{"compound": "AlCuRu", "space_group": "F4̄3m", "method": "PET-OMat-S (machine-learned potential)", "bulk modulus [GPa]": 149}
{"compound": "Sn₃SiO₈", "space_group": "P4̄m2", "method": "r²SCAN", "volume per atom [Å³/atom]": 25.3}
{"compound": "Nb₃Ti₃Ge₄", "space_group": "Amm2", "method": "r²SCAN", "volume per atom [Å³/atom]": 16.3}
{"compound": "LuY₃La₂O₉", "space_group": "P3m1", "system": "neutral Lu-on-Y antisite (site 2 of 3), relative to the pure elements, supercell of 45 atoms", "method": "MACE-MPA-0 (machine-learned potential)", "energy of formation [eV]": -0.18}
{"compound": "Zr5ZnSn3", "space_group": "P63/mcm", "system": "Ga substituting for Sn, 1 in 12", "method": "MACE-MPA-0 (machine-learned potential)", "ΔE_sub [eV]": 0.40}
{"compound": "InGa3Se4", "space_group": "Pmm2", "system": "P substituting for Se (site 2 of 4), 1 in 16", "method": "HSE12", "remark": "doubtful", "total spin moment m_s of the cell [μB]": 1}
{"compound": "silver tricyanomethanide", "space_group": "Ima2", "system": "substitutional Pb on the Ag site, 1/4 substitution", "method": "r2SCAN+D3(BJ)", "total spin moment m_s of the cell [μB]": 1, "largest on-site spin moment [μB]": 0.192}
{"compound": "Au₃RhCa₄(101̄0) surface", "space_group": "R3̄m", "system": "d_slab = 7.2 Å", "method": "PBEsol", "remark": "doubtful", "electronic DOS in a window of about ±0.2 eV centered on the Fermi energy [states/eV per atom]": 0.346}
{"compound": "NbZrTe₄", "space_group": "C2/m", "method": "LDA", "remark": "doubtful: it includes the strain energy of another functional's geometry", "formation energy from the elements [eV per atom]": -0.63}
{"compound": "Zr3Ti3V4Si6", "space_group": "Amm2", "system": "neutral V interstitial, 32-atom cell", "method": "OFR2", "electronic DOS in a window of about ±0.4 eV centered on the Fermi energy [states/eV per atom]": 0.612}
{"compound": "Zn₁₅Ir", "space_group": "P6̄m2", "system": "substitutional Cd on the Zn site (site 1 of 5), 1/45 substitution", "method": "HSE06", "electronic DOS in a window of about ±0.4 eV centered on the Fermi energy [states/eV per atom]": 0.200}
{"compound": "Pb₄SeS₃", "space_group": "Cmmm", "method": "PBEsol", "bulk modulus [GPa]": 59}